Simulation summary

* Ta(O) Σ3 (111)/[1-10] symmetric tilt grain boundary, bcc Ta host with O at the boundary, one solute atom per 0.76 nm²: r2SCAN meta-GGA (remark: only its sign was checked against measurements; the host has moments that may be an artifact) Rice-Wang change in work of separation per solute atom, solute at its most stable site on either fracture surface (negative if embrittling) -0.55 eV, solute-induced change in work of separation, with the solute at its most stable site on either fracture surface -0.12 J/m^2
* interfacial Pt in the Cu(111)/Ta-TaN(0001) coincidence interface (Ta-terminated TaN, WC structure type), one solute atom per 0.66 nm², matched at 4:3 surface cells, rotated by 30°, TaN strained by -0.6% and -0.6%: DFT (PBEsol) (remark: the same calculation in r2SCAN missed its lab check; an idealized interface, with no sites tried inside the TaN; the conductor would break within itself first) change in Griffith work of interfacial separation per solute atom (Rice-Wang, negative if embrittling), solute on the copper fracture surface 0.31 eV
* substitutional Mn at the Ni site of the Σ5 (210)[001] symmetric tilt grain boundary in CsCl-type NiAl, one solute atom per 0.73 nm²: DFT (PBEsol) (remark: not checked against measurements) Rice-Wang change in work of separation per solute atom, solute at its most stable site on either fracture surface (negative if embrittling) -0.49 eV
* Al substituting for Si at the coincidence interface of Si-terminated NiSi2(111) with Si-terminated 3C-SiC(111), one solute atom per 1.13 nm², matched at 9:13 surface cells, rotated by 13.9°, SiC strained by 2.9% and 2.9%: DFT (PBEsol) (remark: the same calculation in r2SCAN missed its lab check; an idealized interface, with no sites tried inside the SiC; the conductor would break within itself first) change in ideal work of separation per segregant atom, Rice-Wang thermodynamic model, segregant on the NiSi2 fracture surface (negative if embrittling) -0.10 eV
* Cu substitution for Ta at the (10-12) TB in WC-type TaN, one solute atom per 0.69 nm²: RPBE (remark: not checked against measurements) ΔW_sep per solute atom (Rice-Wang), as-cleaved solute site, negative for embrittlement 0.77 eV
* interfacial H in the Mo(110)/two-layer graphene coincidence supercell, one solute atom per 1.12 nm², matched at 16:22 surface cells, rotated by 6.2°, graphene strained by -0.1% and -2.6%: r2SCAN+rVV10 (remark: the same calculation in r2SCAN missed its lab check; an idealized interface, with no sites tried inside the graphene) change in Griffith work of interfacial separation per solute atom (Rice-Wang, negative if embrittling), solute on the molybdenum fracture surface -0.38 eV, change in work of separation per unit area (solute on the Mo fracture surface) -0.05 J/m^2
* Sn at the Σ7 (321)[-111] symmetric tilt grain boundary in fcc Ir, one solute atom per 0.83 nm²: r2SCAN meta-GGA (remark: only its sign was checked against measurements) Rice-Wang change in work of separation per solute atom, solute at its most stable site on either fracture surface (negative if embrittling) -2.45 eV, solute-induced change in work of separation, with the solute at its most stable site on either fracture surface -0.47 J/m^2
* interstitial C at the coincidence interface of C54 TiSi2(001) with bcc Ta(110), one solute atom per 1.18 nm², matched at 6:15 surface cells, rotated by 10.7°, Ta strained by 1.6% and 0.2%, with a the shortest axis and c the longest: DFT (PBEsol) (remark: the same calculation in r2SCAN missed its lab check; an idealized interface, with no sites tried inside the Ta; on the faces it's nearly two separate defects; the conductor would break within itself first) change in ideal work of separation per segregant atom, Rice-Wang thermodynamic model, segregant on the TiSi2 fracture surface (negative if embrittling) 1.13 eV